{"compound": "Sr3Pt4Ge2", "space_group": "C2/m, No. 12", "method": "DFT (PBEsol)", "Debye temperature (elastic) [K]": 174.0}
{"compound": "Fe2B", "space_group": "I4/mcm", "system": "Ti substituting for Fe, 1 in 16", "method": "DFT (PBEsol)", "ΔE_sub [eV]": -0.5}